Computed values

crystal; functional; E_form vs. the atom in crystalline Si [eV]; migration barrier Em [eV]
Si jump Si³⁺ → O → Si⁴⁺ in Si(111)/SiO2 interface model A (across no. 16, Si-O-Si bond angle of 139°); PET-MAD (a learned potential); 4.00; 0.0554